Simulation summary

Q: What does DFT-PBE give for the (11-20) surface of Cd2Zn2SeTe3 in R3m (11.1 Å film)?
A: The ⟨d_NN⟩ is 2.646 Å, the vertical distance between the film's topmost and bottommost nuclei is 9.803 Å and the shortest nearest-neighbor distance is 2.608 Å.

Task: estimate the DFT-PBEsol result for the (001) surface of rutile GeO2 in P42/mnm (5.8 Å film).
Answer: ionization energy 8.20 eV